## GeSe (Cc)
optB86b-vdW results
energy of formation: -0.23 eV per atom
experiment: GeSe (Pnma): formation enthalpy -50.3 kJ/mol (298.15 K, fluorine combustion calorimetry)

## orthorhombic Hf3GaY2N3 (Cmcm, #63)
r²SCAN results
energy of formation: -1.51 eV per atom

## Mg2InSbN4 (Pmn21)
r²SCAN results
energy of formation: -0.45 eV per atom

## tetragonal BiKOTe (P4/nmm, #129)
HSE06 results
energy of formation: -0.80 eV per atom

## triclinic Hf7ScN10 (P1, #1)
r²SCAN results
energy of formation: -1.87 eV per atom

## tetragonal Co8Sr3Si4 (I4/mmm, #139)
r²SCAN results
energy of formation: -0.29 eV per atom

## rhombohedral Sn2AsTe (R-3m, #166)
r2SCAN+rVV10 results
energy of formation: -0.14 eV per atom

## triclinic In12BeHg5Cu12S30 (P1, #1)
r2SCANh results
energy of formation: -0.62 eV per atom